DFT (PBE) gives a 2D slab of PtSn₂S₂Se₄ (+0.8% biaxial strain in its plane) an energy relative to the unstrained cell of 1.387 meV/atom and a mean in-plane stress, positive in tension of 0.659 N/m.
DFT (PBEsol) gives Mg3CdO4 (space group Pm-3m) (-1% biaxial strain in the (001) plane) an energy relative to the unstrained cell of 2.110 meV/atom and a mean in-plane stress, positive in tension of -2.994 GPa.
MACE-MPA-0 (machine-learned potential) gives CaFeF4 (space group I4/mcm) (-2.4% biaxial strain in the (001) plane) an energy relative to the unstrained cell of 6.599 meV/atom and a mean in-plane stress, positive in tension of -3.502 GPa.
MACE-MPA-0 (machine-learned potential) gives NbTa₂HfO₈ (space group Imm2, No. 44) (-3% uniaxial strain along [010]) an energy relative to the unstrained cell of 9.594 meV/atom and a uniaxial stress, positive in tension of -7.826 GPa.